First-principles data

compound, space group, system, method, remark, result
CSiO₄, F222, -, GGA-PBE, doubtful, hole conductivity effective mass (directional harmonic mean) 4.325 m₀
ZnCuO₂, P4̄m2, ε_biax = +1% in the (001) plane, GGA-PBE, -, DOS near EF (about ±0.2 eV) 0.661 states/eV per atom
ordered Cd₀.₅Zn₀.₅SnO₂, P4mm, -, r²SCAN, -, me* 0.38 m₀
ordered W₀.₂₅Mo₀.₇₅Te₂, Imm2, -, GGA-PBE, -, calculated VBM–CBM gap 0.7 eV